DFT results

r2SCAN+rVV10 predicts that SiH₂Cl₂ on 4H-polytype SiC(000-1) whose top C atoms each carry one H (undissociated, 1.02 molecules/nm²) has a smallest interatomic distance between non-bonded adsorbate Cl and surface H atoms of 3.00 Å, a maximum change in Si–Cl bond length upon adsorption of 0.002 Å and a maximum change in Si–H bond length upon adsorption of 0.000 Å.